When the (001) face of ordered CuIn0.75Al0.25Se2 [P1, triclinic] is calculated with r²SCAN+rVV10, the semi-local DFT electron affinity (EA) is 4.84 eV and the ionization potential (semilocal DFT) is 5.17 eV.

We ran r²SCAN on orthorhombic perovskite CaVO3 and found that its formation energy is -3.02 eV atom⁻¹.

We ran PBEsol on Bi4InTe7 [P-3m1, trigonal] and found that its net magnetization is 0.00 Bohr magnetons per atom.

When Ca4RuO6 [R-3c, rhombohedral] is calculated with r²SCAN, the volume is 12.7 Å³/atom.